Calculated properties

r2SCAN run on NaVN2 [I-42d] finished: lowest Γ-point optical vibrational wavenumber = 129 cm⁻¹, highest zone-centre vibrational wavenumber excluding the longitudinal-optical (LO) shift = 970 cm⁻¹
PBE run on LiOsRh2 [Imm2] finished: calculated Eg = 0.00 eV
r2SCAN+D4 run on Bi2AlI5 [C2/m] finished: volume = 42.9 Å^3/atom
r2SCAN+rVV10 run on Li3ScBi2 [Ibam] finished: volume = 25.8 Å^3/atom
r2SCAN+D4 run on PtXeF8 [P-1] finished: E_f = -1.06 eV/atom
the learned potential PET-OMATPES, at its own relaxed structure and not DFT's run on CsV3Bi4Te [P6/mmm] finished: MLIP equilibrium volume V0 = 30.63 Å^3/atom, formation energy E_f from a purely MLIP-based relaxation = -0.227 eV/atom, energy above hull (E_hull) from relaxation with only a machine learning interatomic potential = 46 meV atom⁻¹
PBE run on perovskite mercury titanate [R-3c] finished: magnetic moment = 0.00 Bohr magnetons per atom
r2SCAN+U run on MgMnVF6 [P42nm] finished: crystal density = 3.70 g/cm3
r2SCAN run on Y3Ag4Ge4 [Immm] finished: crystal density = 7.42 g/cm3, ΔE vs. competing phases = 15 meV atom⁻¹, cohesive energy = 4.15 eV/atom, electronic DOS g(EF) = 0.21 per eV per atom
r2SCAN run on LiMnGe [P21/m] finished: volume = 16.0 Å^3/atom
r2SCAN+U run on ZnCoMnO3 [Cc] finished: E_f = -1.63 eV/atom
r2SCAN+U run on LiNiTiO4 [Imma] finished: volume = 10.1 Å^3/atom
r2SCAN run on CsLuCd3Te5 [R3m] finished: E_f = -0.96 eV/atom
r2SCAN run on GdBeGa [P-6m2] finished: site magnetic moment (max.) = 7.25 μB, μ_0M_s = 1.61 T, modulus of the electron spin polarization P(EF) = 29 %, E(lowest non-FM order) − E(FM) = 72 meV per magnetic atom
r2SCAN run on BiCdO2F [P-1] finished: magnetic moment = 0.00 Bohr magnetons per atom
r2SCANh run on stannite CFTS finished: Eg (r2SCANh) = 1.36 eV, r²SCANh direct–fundamental gap difference = 0.06 eV [experiment: optical gap = 1.33 eV (powder, solvothermal spheres 0.4-0.6 um, approximate value)]
r2SCAN run on Ni2ScO4 [I41/a] finished: crystal density = 5.64 g/cm3, ΔE vs. competing phases = 59 meV atom⁻¹, cohesive energy = 5.58 eV/atom
r2SCAN0 run on K3AcBr6 [P-6m2] finished: calculated minimum vertical gap between the valence and conduction bands = 5.68 eV, crystal density = 3.62 g/cm3, ΔE vs. competing phases = 65 meV atom⁻¹
r2SCAN run on NaAgTa2O6 [R-3] finished: crystal density = 7.40 g/cm3, ΔE vs. competing phases = 27 meV atom⁻¹, cohesive energy = 6.23 eV/atom
r2SCAN+rVV10 run on lead chloride iodide [Amm2] finished: volume = 29.7 Å^3/atom
r2SCAN+rVV10 run on lead orthosilicate [C2] finished: magnetic moment = 0.00 Bohr magnetons per atom
HSE06 run on Ca2Bi [I4/mmm] finished: calculated minimum vertical gap between the valence and conduction bands = 0.72 eV
DD-r2SCANH with spin-orbit coupling run on cubic potassium hexachlorohafnate finished: calculated Eg = 7.06 eV
r2SCAN run on Eu3Lu3O2N4 [P4/mmm] (remark: the magnetic order is undecided) finished: site magnetic moment (max.) = 6.46 μB, μ_0M_s = 0.00 T, modulus of the electron spin polarization P(EF) = 0.0 %, E(lowest non-FM order) − E(FM) = -1 meV per magnetic atom